Computed values

| Formula | Space group | System | Method | Seebeck coefficient α with DOS-proportional scattering at an n-type carrier density of 10²⁰ cm⁻³ and 900 K [uV/K] | Seebeck coefficient α at 900 K for 10²⁰ cm⁻³ hole doping with relaxation time τ ∝ 1/DOS [uV/K] |
|---|---|---|---|---|---|
| Ga4SnSb2Te | I-42m, No. 121 | temperature: 900, bands: hse06, doping: 20 | Boltzmann transport with scattering in proportion to the density of states (r2SCAN's bands fitted to HSE06's, with spin-orbit coupling) | -16 | 116 |
| CaMgZnAs2 | P3m1 | temperature: 900, bands: hse06, doping: 20 | Boltzmann transport with scattering in proportion to the density of states (r2SCAN's bands fitted to HSE06's, with spin-orbit coupling) | -117 | 143 |
| chalcopyrite CuBS2 | - | temperature: 900, bands: hse06, doping: 20 | Boltzmann transport with scattering in proportion to the density of states (r2SCAN's bands fitted to HSE06's, with spin-orbit coupling) | -97 | 253 |